First-principles data

β-Si3N4(0001) functionalized with OH at 6.0/nm² and NH at 6.0/nm², band of the O-H stretch of hydrogen-bonded OH bonded to Si (one mode per cell) at the reacting site after the step O-H* + HfCl4 → O-HfCl3* + HCl, A_cell = 1.5 nm² by r2SCAN+rVV10 (remark: such values missed their lab check in r2SCAN+rVV10; the product may have lower forms; rough for a hydrogen-bonded group) => band position with Morse anharmonic correction 3483 1/cm
hydroxylated (-111) face of monoclinic-phase HfO2 with singly coordinated OH at 2.3 nm⁻² and bridging OH at 2.3 nm⁻², band of the O-H stretch of hydrogen-bonded OH bonded to two Hf (one mode per cell) at the reacting site before the step O-H* + Ru(EtCp)(dmpd) → O-Ru(EtCp)* + Hdmpd (dmpd = 2,4-dimethylpentadienyl), A_cell = 1.3 nm² by r2SCAN+rVV10 (remark: such values missed their lab check in r2SCAN+rVV10; rough for a hydrogen-bonded group) => band position with Morse anharmonic correction 2813 1/cm